Simulation summary

HSE06 ΔSCF on r²SCAN+rVV10 geometries predicts that a surface O atom (bonded to 3 La, and to W of the adsorbate; 0.7 Å below the adsorbate-free surface's top heavy atom) beside the adsorbed product of the step O-H* + WF6 → O-WF5* + HF on hexagonal La2O3(0001) hydroxylated to 10.0 OH groups/nm² (coverage 0.83 per nm²) (remark: its lab check passed, but had no case like this; one of several forms of this termination; the surface is metastable, as it has a lower form; the substrate's O line converged slowly; the product may have lower forms; a little less sure, as it converged slowly) has an O 1s chemical shift referenced to the substrate's own O 1s line of 1.98 eV.
rev-vdW-DF2 gives adsorbed SiCH3 on the silicon-terminated (111) surface of NiSi2 already bearing 5.2 CH3 per square nanometer (1.15 nm² cell) a net Bader charge of the adsorbate of 0.10 e, an adsorption-induced work function shift Δφ of -0.26 eV and a top harmonic vibrational frequency of the adsorbed species of 3031 cm^-1.
LDA predicts that polar orthorhombic (Pca21) ZrO2 with Zn on 3.12% of the cation sites and compensating vacancies on 1.56% of the O sites ((111) film at -2% biaxial strain, one quasi-random Zr31ZnO63 cell, uniform polarization reversal through the tetragonal structure) (remark: the same calculation in r2SCAN+rVV10 missed its lab check; real films switch at far lower fields) has an ideal coercive field from the steepest point of the switching energy profile, forward of 8.3 MV/cm and a backward intrinsic coercive field (maximum-slope estimate from the switching path) of 8.3 MV/cm.
r²SCAN-D4/SMD//B3LYP-D4 gives the aqueous cleavage of the Si-N bond of Si(NHSiH3)2(NH2)-NHSiH3 (a cluster model of silicon nitride) by H3PO4 with H3O⁺ (3 further explicit waters, etchant at 1 mol/L, its parts already together, associative path) (remark: this method missed its lab check; the change with temperature is unreliable; ωB97M-V's Si-N barriers are far below those from measured etch rates) a log10 of the per-bond transition state theory rate in s⁻¹ at 80 °C with 1 M preformed etchant complex of 6.5 and a log10 of the per-bond transition state theory rate in s⁻¹ at 160 °C with 1 M preformed etchant complex of 7.2.